## Hf2Pd (space group Fd-3m, no. 227), after r2SCAN structural relaxation
DFT (PBEsol) results
remark: it has a gap, or nearly one, in some functional, so may be no metal
ρ₀ × λ, isotropic constant electron mean free path: 17.1 ×10⁻¹⁶ Ω m²